DFT results

When amorphous solid Mo45Si30C25 (quenched from the melt) is calculated with PBEsol (remark: some light atoms bonded to each other; a learned potential made the glass), the typical C–C NN distance is 2.76 angstrom, the typical distance from C to its nearest Si neighbor is 2.45 angstrom, the typical distance from C to its nearest Mo neighbor is 2.09 angstrom, the typical Si–Si NN distance is 2.51 angstrom, the typical distance from Si to its nearest Mo neighbor is 2.48 angstrom and the typical Mo–Mo NN distance is 2.78 angstrom.